Simulation summary

| Compound | Symmetry | System | Method | Remark | Result |
|---|---|---|---|---|---|
| tetragonal AlVSbO$_{6}$ (100) | P4$_{2}$nm | terminated by 3 O, with AlVSb beneath | r²SCAN+U | - | moment within spheres of topmost atoms (V) 0.74 μB |
| tetragonal NiPt$_{3}$ intermetallic | P4/mmm | (100) slab, terminated by half a plane of NiPt, with 2 Pt beneath | r2SCAN | - | moment within spheres of topmost atoms (Ni) 1.16 μB; moment within spheres of topmost atoms (Pt) 0.11 μB |
| rhombohedral nickel(II) carbonate (NiCO$_{3}$) | R$\bar{3}$c | (01$\bar{1}$8) slab, O-terminated, with NiCO beneath | r²SCAN+U | - | moment within spheres of topmost atoms (Ni) 1.65 μB |
| tetragonal ScV$_{2}$Ga$_{4}$ intermetallic | I4/mmm | (101) slab, terminated by 2 Ga, with V beneath | r2SCAN | - | moment within spheres of topmost atoms (V) 2.01 μB |
| tetragonal MnCuAs | P4/nmm | (111) surface, ending in As over Mn | r2SCAN | - | moment within spheres of topmost atoms (Mn) 4.10 μB |
| MnPd2As | Fm-3m | (100) surface, ending in half a plane of MnAs over 2 Pd | r2SCAN | - | moment within spheres of topmost atoms (Mn) 4.19 μB |
| Sr2Mn3(HPO4)2(PO4)2 | P21/c | (10-1) surface, ending in O over O and Sr | r²SCAN+U | - | moment within spheres of topmost atoms (Mn) 4.10 μB |
| monoclinic strontium bismuth iridium oxide Sr$_{2}$BiIrO$_{6}$ (111) | P2$_{1}$/c | O-terminated, with O and 2 O beneath | r2SCAN | - | moment within spheres of topmost atoms (Ir) 0.70 μB |
| CrTi3S6 | R-3 | (10-10) surface, ending in CrTi3S6 over CrTi3S6 | r2SCAN | - | moment within spheres of topmost atoms (Cr) 3.28 μB |
| monoclinic MnSO$_{3}$·3H$_{2}$O (010) | P2$_{1}$/c | terminated by O (out of O$_{2}$H), with H, H, OH (out of O$_{2}$H) and S beneath | r²SCAN+U+rVV10 | - | moment within spheres of topmost atoms (Mn) 4.24 μB |
| orthorhombic strontium iron oxide Sr$_{3}$Fe$_{2}$O$_{5}$ (011) | Immm | terminated by half a plane of Sr, with O, Sr and O beneath | r²SCAN+U | - | moment within spheres of topmost atoms (Fe) 3.17 μB |
| tetragonal Sr$_{2}$Cu$_{3}$O$_{4}$Cl$_{2}$ (001) | I4/mmm | terminated by half a plane of Cl, with Sr beneath | r2SCAN | - | moment within spheres of topmost atoms (Cu) 0.57 μB |
| triclinic silver manganese phosphate (AgMnPO$_{4}$) | P$\bar{1}$ | (011) slab, terminated by 2 O, with 2 O and Ag$_{2}$MnP$_{2}$ beneath | r²SCAN+U | - | moment within spheres of topmost atoms (Mn) 4.18 μB |
| TmMn2 | P63/mmc | (10-10) surface, ending in Tm2Mn over Mn | r2SCAN | 4f moments left out | moment within spheres of topmost atoms (Mn) 4.05 μB |
| orthorhombic uranium iron silicide UFeSi (001) | Pnma | U-terminated, with Si beneath | r2SCAN | - | moment within spheres of topmost atoms (U) 1.94 μB; moment within spheres of topmost atoms (Fe) 0.94 μB |
| Ba2YbCu3O7 | Pmmm | (011) surface, ending in half a plane of O over O and Cu | r2SCAN | - | moment within spheres of topmost atoms (Cu) 0.47 μB; moment within spheres of topmost atoms (Yb) 0.86 μB |
| monoclinic Cs$_{2}$CrH$_{4}$F$_{10}$ (011) | P2$_{1}$/c | terminated by HF (out of CsH$_{2}$F), with HF$_{2}$, CsH (out of CsH$_{2}$F) and F beneath | r²SCAN+U | - | moment within spheres of topmost atoms (Cr) 1.61 μB |
| Co2P | Pnma | (100) surface, ending in Co over Co, P, P, Co, Co and Co | r2SCAN | - | moment within spheres of topmost atoms (Co) 1.15 μB |
| tetragonal iron gallium selenide FeGa$_{2}$Se$_{4}$ (001) | P$\bar{4}$2m | terminated by half a plane of Fe, with 2 Se beneath | r2SCAN | - | moment within spheres of topmost atoms (Fe) 3.15 μB |
| GaVO2 | R-3m | (01-15) surface, ending in half a plane of Ga over O | r2SCAN | - | moment within spheres of topmost atoms (V) 1.39 μB |
| tetragonal potassium copper fluoride K$_{3}$Cu$_{2}$F$_{7}$ (001) | I4/mmm | F-terminated, with K beneath | r2SCAN | - | moment within spheres of topmost atoms (Cu) 0.75 μB |
| NiAs-type titanium monoselenide (10$\bar{1}$1) | P6$_{3}$/mmc | terminated by half a plane of Ti, with Se beneath | r2SCAN | - | moment within spheres of topmost atoms (Ti) 0.81 μB |
| EuMo6S8 | P-1 | (001) surface, ending in half a plane of Eu over S | r2SCAN | - | moment within spheres of topmost atoms (Eu) 6.60 μB |
| monoclinic Co$_{2}$Pt intermetallic | C2/m | (100) slab, CoPt-terminated, with 2 Co beneath | r2SCAN | - | moment within spheres of topmost atoms (Co) 2.19 μB; moment within spheres of topmost atoms (Pt) 0.41 μB |